Calculated properties

According to PET-OMat-S (machine-learned potential), In4Al2N3Sb3 (P3m1, no. 156) has a ΔEf of -0.01 eV atom⁻¹.
At the rVV10 level, C2H6Hg (P2_1/c, no. 14) shows a calculated minimum direct energy gap of 3.959 eV.
At the DFT (r2SCAN) level, Y4AuZn (P4/mmm, no. 123) shows a ρ_calc of 6.361 g cm⁻³, an average nearest-neighbor distance of 3.071 angstrom, a unit-cell edge length a of 3.571 angstrom, a cell parameter along the c axis of 12.65 angstrom and a mean bond length between the Au site and its 8 nearest neighbours of 3.085 angstrom.
According to DFT (LDA), ScSi2 (Fm-3m, no. 225) has a ΔEf of 0.01 eV atom⁻¹.
At the DFT (r2SCAN) level, VNi2Si (P2_1/m, no. 11) (under 5 GPa) shows a volume per atom of 11.2 Å³ per atom.
According to DFT (PBEsol), LuRu2BP (Cmcm) has a lowest zone-center optical phonon frequency (negative if imaginary) of 90.03 cm^-1.
According to DFT (r2SCAN), Ti2Ni2In (P4/mbm, no. 127) has a ρ_calc of 7.379 g cm⁻³, an average nearest-neighbor distance of 2.557 angstrom, a unit-cell edge length a of 6.939 angstrom, a cell parameter along the c axis of 3.065 angstrom and a mean bond length between the Ni site and its 11 nearest neighbours of 2.672 angstrom.
According to HSE06+D3, C24H14N2O2Te2 (P21/c) (remark: doubtful: two programs disagree under rVV10) has a b-axis length of 4.722 angstrom.
At the AM05 level, ordered Hg0.5Zn0.5S (R3m, no. 160) shows a calculated bandgap energy of 0.56 eV.
At the DFT (PBEsol) level, Cu2CdGeS4 (Aem2, no. 39) shows a ΔEf of -0.42 eV atom⁻¹.
At the MACE-MPA-0 (machine-learned potential) level, TaW6 (C2/m, no. 12) shows a Hill shear modulus of 139.4 GPa, a VRH-averaged elastic modulus E of 369.8 GPa, a Poisson's ratio from the Hill-averaged bulk and shear moduli of 0.326, a longitudinal sound speed in the polycrystalline material of 5.380 km/s, a S-wave velocity of the polycrystalline material of 2.734 km/s and a ΘD (elastic) of 359.6 K.
According to DFT (r2SCAN), Cr3Ge (Pm-3n, no. 223) (+1% strain applied along the [111] axis) has a unit-cell edge length a of 4.546 angstrom, a ρ_calc of 8.082 g cm⁻³, an average nearest-neighbor distance of 2.338 angstrom, a shortest center-to-vertex distance in the Ge coordination polyhedron of 2.534 angstrom, a longest Ge bond length in the first coordination shell of 2.548 angstrom and a mean ε_trans of -0.269 %. When unstrained Cr3Ge (cubic, Pm-3n) is measured, a = 4.61 Å and the density is 7.68 g/cm³ (theoretical).